According to r²SCAN, Pb2TmSbO6 in C2/c, monoclinic has an average volume per atom of 14 Å³ per atom.

At the r²SCAN level, the (001) surface of Ba2TaO4 (barium tantalum oxide) in I4/mmm, tetragonal shows a γ_surf of 0.4 J/m^2.

According to GGA-PBEsol, LuPt2Si (lutetium platinum silicide) in Pnma, orthorhombic has a modulus of elasticity in shear of 71 GPa and a Young's modulus of 188 GPa.

At the r²SCAN level, the (100) surface of Ni2GaS3 (nickel gallium sulfide) in Pnma, orthorhombic shows a γ_surf of 0.5 J/m^2.